Simulation summary

Formula & Symmetry & System & Functional & Remark & Result \\
\hline
zinc blende magnesium selenide (110) surface & F$\bar{4}$3m & 4.2 Å thick layer & DFT-PBEsol & - & avg. NN distance r$_{NN}$ 2.497 Å; film thickness t from the outermost nuclear positions 2.429 Å; separation of the closest pair of atoms 2.497 Å \\
Cd$_{2}$SSe & R$\bar{3}$m & - & DFT-PBE & doubtful & near-Fermi-level density of states (DOS, window half-width ≈ 0.2 eV) 0.103 states/eV per atom \\
Sc$_{7}$AlN$_{8}$ & C2/m & neutral vacancy on the nitrogen sublattice (site 2 of 4), supercell size: 32 atoms & DFT-PBEsol & - & average displacement of first-nearest-neighbor atoms away from the defect site 0.076 Å; largest atomic shift in the host crystal 0.124 Å \\
aluminum orthoniobate (010) surface & Pbcn & 5.6 Å thick layer & DFT-PBEsol & - & ionization energy 7.45 eV \\